First-principles data

[HSE06] wurtzite gallium mononitride [P6_3mc], Sr-for-Ga substitution (Sr_Ga), lowest-energy structure taken separately for each charge (remark: not checked against measurements): change in defect formation energy at -1.5% volumetric strain under hydrostatic deformation, charge state 0 = 290 meV, change in defect formation energy at +1.5% volumetric strain under hydrostatic deformation, charge state 0 = -285 meV, change in defect formation energy at -2% biaxial strain in the (001) plane for charge state 0 = 627 meV, change in defect formation energy at +2% biaxial strain in the (001) plane for charge state 0 = -656 meV, ΔE_form (-1% strain, uniaxial stress ∥ [100], q = 0, most stable orientation) = 96 meV, ΔE_form (+1% strain, uniaxial stress ∥ [100], q = 0, most stable orientation) = -120 meV
[HSE06] 4H-carborundum [P6_3mc], P–H defect pair (P_Si–H_i), lowest-energy structure taken separately for each charge (remark: not checked against measurements): change in defect formation energy at -1.5% volumetric strain under hydrostatic deformation, charge state 0 = 0 meV, change in defect formation energy at +1.5% volumetric strain under hydrostatic deformation, charge state 0 = -1 meV, change in defect formation energy at -2% biaxial strain in the (001) plane for charge state 0 = -56 meV, change in defect formation energy at +2% biaxial strain in the (001) plane for charge state 0 = 18 meV, ΔE_form (-1% strain, uniaxial stress ∥ [100], q = 0, most stable orientation) = -16 meV, ΔE_form (+1% strain, uniaxial stress ∥ [100], q = 0, most stable orientation) = -4 meV
[HSE06] zinc-blende gallium monophosphide, Ge-for-P substitution (Ge_P), lowest-energy structure taken separately for each charge (remark: not checked against measurements): change in defect formation energy at -1.5% volumetric strain under hydrostatic deformation, charge state 0 = 56 meV, change in defect formation energy at +1.5% volumetric strain under hydrostatic deformation, charge state 0 = -56 meV, E_f(ε) − E_f(0) for charge state q = 0, biaxial strain ε = -2% in the (001) plane, most favorable orientation = 16 meV, E_f(ε) − E_f(0) for charge state q = 0, biaxial strain ε = +2% in the (001) plane, most favorable orientation = -142 meV, ΔE_form (-1% strain, uniaxial stress ∥ [110], q = 0, most stable orientation) = -20 meV, ΔE_form (+1% strain, uniaxial stress ∥ [110], q = 0, most stable orientation) = -40 meV
[HSE06] wurtzite aluminium nitride [P6_3mc], Mg–vacancy defect pair (Mg_Al–Va_N), lowest-energy structure taken separately for each charge (remark: not checked against measurements): change in defect formation energy at -1.5% volumetric strain under hydrostatic deformation, charge state +2, Fermi level at the VBM = 221 meV, change in defect formation energy at +1.5% volumetric strain under hydrostatic deformation, charge state +2, Fermi level at the VBM = -224 meV, ΔE_form (-2% biaxial strain, (001) plane, q = +2, EF at VBM) = 145 meV, ΔE_form (+2% biaxial strain, (001) plane, q = +2, EF at VBM) = -227 meV, change in defect formation energy at -1% strain under uniaxial stress along [100] for charge state +2, most favorable orientation, Fermi level at the VBM = 11 meV, change in defect formation energy at +1% strain under uniaxial stress along [100] for charge state +2, most favorable orientation, Fermi level at the VBM = -51 meV
[HSE06] HfO2 (hafnium(IV) oxide) [Pca2_1], C–C defect pair (C_O–C_O), lowest-energy structure taken separately for each charge (remark: the supercell may bias an open shell's anisotropy; not checked against measurements): change in defect formation energy at -1.5% volumetric strain under hydrostatic deformation, charge state +1, Fermi level at the VBM = 153 meV, change in defect formation energy at +1.5% volumetric strain under hydrostatic deformation, charge state +1, Fermi level at the VBM = -159 meV, ΔE_form (-2% biaxial strain, (001) plane, q = +1, EF at VBM) = 670 meV, ΔE_form (+2% biaxial strain, (001) plane, q = +1, EF at VBM) = -682 meV, strain-induced shift in formation energy for charge state q = +1 with EF at the valence band maximum, uniaxial stress along [100], ε = -1% = 132 meV, strain-induced shift in formation energy for charge state q = +1 with EF at the valence band maximum, uniaxial stress along [100], ε = +1% = -138 meV
[HSE06] α-aluminum(III) oxide, P-for-O substitution (P_O), lowest-energy structure taken separately for each charge (remark: not checked against measurements): change in defect formation energy at -1.5% volumetric strain under hydrostatic deformation, charge state -1, Fermi level at the VBM = 472 meV, change in defect formation energy at +1.5% volumetric strain under hydrostatic deformation, charge state -1, Fermi level at the VBM = -465 meV, ΔE_form (-2% biaxial strain, (001) plane, q = -1, EF at VBM) = 974 meV, ΔE_form (+2% biaxial strain, (001) plane, q = -1, EF at VBM) = -1180 meV, change in defect formation energy at -1% strain under uniaxial stress along [100] for charge state -1, most favorable orientation, Fermi level at the VBM = 147 meV, change in defect formation energy at +1% strain under uniaxial stress along [100] for charge state -1, most favorable orientation, Fermi level at the VBM = -222 meV
[HSE06] cubic scandium sesquioxide, N-for-O substitution (N_O), lowest-energy structure taken separately for each charge (remark: not checked against measurements): change in defect formation energy at -1.5% volumetric strain under hydrostatic deformation, charge state -1, Fermi level at the VBM = 56 meV, change in defect formation energy at +1.5% volumetric strain under hydrostatic deformation, charge state -1, Fermi level at the VBM = -55 meV, E_f(ε) − E_f(0) for charge state q = -1 with EF at the VBM, biaxial strain ε = -2% in the (001) plane, most favorable orientation = 5 meV, E_f(ε) − E_f(0) for charge state q = -1 with EF at the VBM, biaxial strain ε = +2% in the (001) plane, most favorable orientation = -188 meV, change in defect formation energy at -1% strain under uniaxial stress along [110] for charge state -1, most favorable orientation, Fermi level at the VBM = -6 meV, change in defect formation energy at +1% strain under uniaxial stress along [110] for charge state -1, most favorable orientation, Fermi level at the VBM = -42 meV
[HSE06] c-elemental silicon, Sn-vacancy complex (Sn_Si–Va_Si), lowest-energy structure taken separately for each charge: change in defect formation energy at -1.5% volumetric strain under hydrostatic deformation, charge state -1, Fermi level at the VBM = -114 meV, change in defect formation energy at +1.5% volumetric strain under hydrostatic deformation, charge state -1, Fermi level at the VBM = 99 meV, E_f(ε) − E_f(0) for charge state q = -1 with EF at the VBM, biaxial strain ε = -2% in the (001) plane, most favorable orientation = -413 meV, E_f(ε) − E_f(0) for charge state q = -1 with EF at the VBM, biaxial strain ε = +2% in the (001) plane, most favorable orientation = -86 meV, change in defect formation energy at -1% strain under uniaxial stress along [110] for charge state -1, most favorable orientation, Fermi level at the VBM = -199 meV, change in defect formation energy at +1% strain under uniaxial stress along [110] for charge state -1, most favorable orientation, Fermi level at the VBM = -98 meV
[HSE06] ordered Hf0.5Zr0.5O2 [Pc], La-for-Hf substitution (La_Hf), chemically ordered alloy, most stable configuration at every charge state (remark: not checked against measurements): change in defect formation energy at -1.5% volumetric strain under hydrostatic deformation, charge state -1, Fermi level at the VBM = 300 meV, change in defect formation energy at +1.5% volumetric strain under hydrostatic deformation, charge state -1, Fermi level at the VBM = -286 meV, ΔE_form (-2% biaxial strain, (001) plane, q = -1, EF at VBM) = 527 meV, ΔE_form (+2% biaxial strain, (001) plane, q = -1, EF at VBM) = -486 meV, strain-induced shift in formation energy for charge state q = -1 with EF at the valence band maximum, uniaxial stress along [100], ε = -1% = 55 meV, strain-induced shift in formation energy for charge state q = -1 with EF at the valence band maximum, uniaxial stress along [100], ε = +1% = -54 meV
[HSE06] quartz (silicon(IV) oxide) [P3_221], Ga-for-Si substitution (Ga_Si), lowest-energy structure taken separately for each charge (remark: not checked against measurements): change in defect formation energy at -1.5% volumetric strain under hydrostatic deformation, charge state -1, Fermi level at the VBM = 30 meV, change in defect formation energy at +1.5% volumetric strain under hydrostatic deformation, charge state -1, Fermi level at the VBM = -31 meV, ΔE_form (-2% biaxial strain, (001) plane, q = -1, EF at VBM) = 87 meV, ΔE_form (+2% biaxial strain, (001) plane, q = -1, EF at VBM) = -97 meV, change in defect formation energy at -1% strain under uniaxial stress along [100] for charge state -1, most favorable orientation, Fermi level at the VBM = 3 meV, change in defect formation energy at +1% strain under uniaxial stress along [100] for charge state -1, most favorable orientation, Fermi level at the VBM = -43 meV
[PBEsol] L12 Al3Sc [Pm-3m], Sc on Al's site (remark: not checked against measurements): change in defect formation energy at -1.5% volumetric strain under hydrostatic deformation = 96 meV, change in defect formation energy at +1.5% volumetric strain under hydrostatic deformation = -94 meV, change in defect formation energy at -2% biaxial strain in the (001) plane, most favorable orientation = 162 meV, change in defect formation energy at +2% biaxial strain in the (001) plane, most favorable orientation = -219 meV, formation enthalpy change with uniaxial loading along [100] to -1% strain, for the preferred defect orientation = 34 meV, formation enthalpy change with uniaxial loading along [100] to +1% strain, for the preferred defect orientation = -52 meV
[HSE06] beta-Ga2O3 [C2/m], F on O's site next to a vacancy of O, in its lowest form at each charge (remark: not checked against measurements): change in defect formation energy at -1.5% volumetric strain under hydrostatic deformation, charge state +1, Fermi level at the VBM = -34 meV, change in defect formation energy at +1.5% volumetric strain under hydrostatic deformation, charge state +1, Fermi level at the VBM = 22 meV, ΔE_form (-2% biaxial strain, (001) plane, q = +1, EF at VBM) = -197 meV, ΔE_form (+2% biaxial strain, (001) plane, q = +1, EF at VBM) = 242 meV, strain-induced shift in formation energy for charge state q = +1 with EF at the valence band maximum, uniaxial stress along [100], ε = -1% = 31 meV, strain-induced shift in formation energy for charge state q = +1 with EF at the valence band maximum, uniaxial stress along [100], ε = +1% = -37 meV
[HSE06] zinc-blende Si0.5Ge0.5 [F-43m], P-for-Ge substitution (P_Ge), chemically ordered alloy, most stable configuration at every charge state (remark: not checked against measurements): change in defect formation energy at -1.5% volumetric strain under hydrostatic deformation, charge state +1, Fermi level at the VBM = -44 meV, change in defect formation energy at +1.5% volumetric strain under hydrostatic deformation, charge state +1, Fermi level at the VBM = 42 meV, ΔE_form (-2% biaxial strain, (001) plane, q = +1, EF at VBM) = 20 meV, ΔE_form (+2% biaxial strain, (001) plane, q = +1, EF at VBM) = 242 meV, strain-induced shift in formation energy for charge state q = +1 with EF at the valence band maximum, uniaxial stress along [110], ε = -1% = 53 meV, strain-induced shift in formation energy for charge state q = +1 with EF at the valence band maximum, uniaxial stress along [110], ε = +1% = 59 meV
[HSE06] monoclinic zirconium(IV) oxide [P2_1/c], C interstitial defect (C_i), lowest-energy structure taken separately for each charge (remark: not checked against measurements): change in defect formation energy at -1.5% volumetric strain under hydrostatic deformation, charge state +4, Fermi level at the VBM = 293 meV, change in defect formation energy at +1.5% volumetric strain under hydrostatic deformation, charge state +4, Fermi level at the VBM = -323 meV, ΔE_form (-2% biaxial strain, (001) plane, q = +4, EF at VBM) = -284 meV, ΔE_form (+2% biaxial strain, (001) plane, q = +4, EF at VBM) = -79 meV, strain-induced shift in formation energy for charge state q = +4 with EF at the valence band maximum, uniaxial stress along [100], ε = -1% = 62 meV, strain-induced shift in formation energy for charge state q = +4 with EF at the valence band maximum, uniaxial stress along [100], ε = +1% = -66 meV